Simulation summary

Within r2SCAN, triclinic Ca<sub>2</sub>P<sub>2</sub>O<sub>7</sub>·2H<sub>2</sub>O is found to have an E_above_hull of 6 meV per atom, a cohesive energy per atom of 5.01 eV atom⁻¹ and a calculated density of 2.58 g/cm^3. In the lab, Ca2P2O7·2H2O (P-1) shows a density of 2.51 g/cm³ (triclinic).
CaFeAl<sub>11</sub> (C2/m) was studied in r2SCAN, where its nearest-neighbour bond length d(Fe–Al) equals 2.56 Å, its shortest Al–Al distance equals 2.58 Å and its nearest-neighbour bond length d(Ca–Al) equals 3.24 Å.
Within r2SCAN, La3Zn2Ga3 (Cmcm) is found to have a resistivity–mean free path product along the worst axis of 86.8 ×10⁻¹⁶ Ω m².
Within HSE06, PbCl<sub>4</sub> (lead(IV) chloride) (C2/c) is found to have a calculated minimum direct energy gap of 2.94 eV, a calculated band gap with SOC of 2.93 eV and a calculated lowest direct energy gap with spin–orbit effects of 2.93 eV.
Within r2SCAN, A15 Nb<sub>3</sub>Pb is found to have a spectral reflectance R(λ) at 450 nm of 55 %, a spectral reflectance R(λ) at 550 nm of 54 %, a spectral reflectance R(λ) at 633 nm of 59 % and a spectral reflectance R(λ) at 650 nm of 59 %.
Ta<sub>6</sub>RhSn (Pm-3) was studied in r2SCAN, where its density of electronic states at ε<sub>F</sub> equals 1.03 per eV per atom.
Within r2SCAN, K<sub>7</sub>SrGd<sub>2</sub>B<sub>15</sub>O<sub>30</sub> (R32) is found to have an electron effective mass in the ab plane of 0.66 m_e and an electron effective mass along the c axis of 0.63 m_e.
La2ScMg5 (I4/mmm) was studied in r2SCAN, where its electric field gradient V<sub>zz</sub> at La equals -10.5 ×10²¹ V/m², its η of the EFG at La equals 0.00, its absolute value of the nuclear quadrupole coupling constant of lanthanum equals 52.2 MHz, its max. NQR freq. (La) equals 11.2 MHz, its electric field gradient V<sub>zz</sub> at Sc equals -0.31 ×10²¹ V/m² and its η of the EFG at Sc equals 0.00.
Within r2SCAN, EuIr<sub>4</sub>In<sub>2</sub>Ge<sub>4</sub> (I-42m) is found to have an In 5s electron count per atom (filled states) of 1.2, an In 5s-band center vs. VBM (occupied states) of -5.78 eV, an In 5p electron count per atom (filled states) of 1.8, an In 5p-band center vs. VBM (occupied states) of -4.00 eV, a Ge 4s electron count per atom (filled states) of 1.4 and a Ge 4s-band center vs. VBM (occupied states) of -9.24 eV.
CuGaCrO<sub>4</sub> (P4<sub>1</sub>22) was studied in HSE06, where its calculated band gap E<sub>g</sub> equals 3.28 eV.
ErNiIn (P-62m) was studied in r2SCAN, where its volume-normalized absorption cross section of a small nanosphere in water (400–700 nm) equals 15 μm²/μm³ and its volume-normalized absorption cross section of a small nanosphere in water (700–1350 nm) equals 6.4 μm²/μm³.
Within r2SCAN, Sc<sub>3</sub>Ir<sub>7</sub>B<sub>2</sub> (Cmmm) is found to have a mean ε2 over 800–2500 nm (interband only, no Drude term) of 27.
VCrGe (Pnma) was studied in r2SCAN, where its nearest-neighbour bond length d(Cr–Ge) equals 2.52 Å and its nearest-neighbour bond length d(V–Ge) equals 2.66 Å.
GdC2 (I4/mmm) was studied in r2SCAN, where its L* equals 83, its a* equals -5, its CIELAB b* (+ yellow, − blue) equals 8 and its C* value in CIELAB color space equals 10.
Ba<sub>5</sub>P<sub>2</sub>OS (Cmc2<sub>1</sub>) was studied in r2SCAN+rVV10, where its density-of-states mass of conduction electrons equals 0.51 m_e, its N<sub>c</sub> at 300 K equals 9.2e+18 cm⁻³, its energy of the next conduction band above the lowest one equals 0.51 eV, its valence-band hole effective mass equals 0.48 m_e, its effective hole mass for density of states calculations equals 0.61 m_e and its effective valence band density of states (300 K) equals 1.2e+19 cm⁻³.
In<sub>7</sub>Ga<sub>5</sub> (Pmm2) was studied in r2SCAN, where its formation enthalpy equals 0.09 eV atom⁻¹.
MnIrGe<sub>2</sub> (Pmmn) was studied in r2SCAN, where its formation enthalpy equals -0.17 eV atom⁻¹.
TcI<sub>4</sub> (technetium tetraiodide) (P2/c) was studied in r2SCAN+rVV10, where its magnitude of the spin contribution to the technetium magnetic moment in the presence of SOC equals 2.05 μ_B.
Ca3Pd3Cu (Cmcm) was studied in r2SCAN, where its hyperbolic bandwidth equals 0.00 eV and its mean ε2 over 800–2500 nm (interband only, no Drude term) equals 27.
Hf<sub>4</sub>IrCu (P4/mmm) was studied in r2SCAN, where its bare plasma frequency ω<sub>pl</sub> equals 3.45 eV, its rms Fermi velocity ⟨v_F²⟩^(1/2) equals 4.30 ×10⁵ m/s, its ρ·λ equals 18.8 ×10⁻¹⁶ Ω m², its minimum unscreened plasma frequency equals 2.37 eV, its ħω_p (max) equals 3.88 eV and its product of resistivity and electron mean free path along the most favourable axis equals 15.1 ×10⁻¹⁶ Ω m².
Within r2SCAN, Zr<sub>3</sub>Nb<sub>2</sub>Ge<sub>3</sub> (P6<sub>3</sub>/mcm) is found to have a Zr 4d electron count per atom (filled states) of 3.1, a normalized first moment of the occupied Zr 4d projected density of states about E<sub>F</sub> of -2.18 eV, a Nb 4d electron count per atom (filled states) of 4.3, a normalized first moment of the occupied Nb 4d projected density of states about E<sub>F</sub> of -2.37 eV, a Ge 4s electron count per atom (filled states) of 1.3 and a normalized first moment of the occupied Ge 4s projected density of states about E<sub>F</sub> of -9.35 eV.
Within r2SCAN, palmierite-type Ba<sub>3</sub>Nb<sub>2</sub>O<sub>8</sub> is found to have an electric field gradient V<sub>zz</sub> at Nb of -0.59 ×10²¹ V/m², a η of the EFG at Nb of 0.00, an absolute value of the nuclear quadrupole coupling constant of niobium of 4.59 MHz and a max. NQR freq. (Nb) of 0.765 MHz.
Sr<sub>2</sub>MnReO<sub>6</sub> double perovskite was studied in r2SCAN+U, where its Pugh ratio (K/G) equals 2.43, its v<sub>l</sub> equals 5.64 km/s, its transverse sound velocity equals 2.91 km/s, its average acoustic velocity equals 3.26 km/s, its Debye temperature θ<sub>D</sub> equals 415 K and its minimum lattice contribution to the thermal conductivity equals 1.2 W/m·K.
Fe<sub>2</sub>Rh<sub>6</sub>Ir (C2/m) was studied in r2SCAN, where its nearest-neighbour bond length d(Fe–Rh) equals 2.63 Å and its nearest-neighbour bond length d(Rh–Ir) equals 2.69 Å.
scheelite scandium vanadate was studied in r2SCAN, where its effective mass of electrons equals 4.00 m_e.
ZrTi<sub>4</sub>N<sub>6</sub> (Cmcm) was studied in r2SCAN, where its Zr 4d partial density of states at the Fermi level per eV per Zr atom equals 0.18, its Ti 3d partial density of states at the Fermi level per eV per Ti atom equals 0.73 and its N 2p partial density of states at the Fermi level per eV per N atom equals 0.11.
Within r2SCAN, BaIrF6 (R-3) is found to have an electric field gradient V<sub>zz</sub> at Ba of -4.75 ×10²¹ V/m², a η of the EFG at Ba of 0.51, an absolute value of the nuclear quadrupole coupling constant of barium of 27.1 MHz, a max. NQR freq. (Ba) of 14.1 MHz, an electric field gradient V<sub>zz</sub> at F of 17.4 ×10²¹ V/m² and a η of the EFG at F of 0.20.
Sr<sub>2</sub>IrCuGa<sub>4</sub> (Amm2) was studied in r2SCAN, where its Fermi-level density of states g(E<sub>F</sub>) in the presence of SOC equals 0.47 per eV per atom.
BaAu2SiSeS3 (P1) was studied in r2SCAN, where its r2SCAN band gap before spin-orbit correction equals 1.15 eV.
Within r2SCAN, UAl (Pmma) is found to have a bare plasma frequency ω<sub>pl</sub> of 3.35 eV, an rms Fermi velocity ⟨v_F²⟩^(1/2) of 2.66 ×10⁵ m/s, a ρ·λ of 12.8 ×10⁻¹⁶ Ω m², a minimum unscreened plasma frequency of 2.99 eV, a ħω_p (max) of 3.84 eV and a product of resistivity and electron mean free path along the most favourable axis of 10.4 ×10⁻¹⁶ Ω m².
Within r2SCAN, La<sub>2</sub>GaSn (P2<sub>1</sub>/m) is found to have a Fermi-level density of states g(E<sub>F</sub>) in the presence of SOC of 0.44 per eV per atom.
Ga<sub>5</sub>Ge (Cmmm) was studied in r2SCAN, where its Ga 4s electron count per atom (filled states) equals 1.2, its normalized first moment of the occupied Ga 4s projected density of states about E<sub>F</sub> equals -5.22 eV, its Ga 4p electron count per atom (filled states) equals 1.8, its normalized first moment of the occupied Ga 4p projected density of states about E<sub>F</sub> equals -4.60 eV, its Ge 4s electron count per atom (filled states) equals 1.5 and its normalized first moment of the occupied Ge 4s projected density of states about E<sub>F</sub> equals -7.50 eV.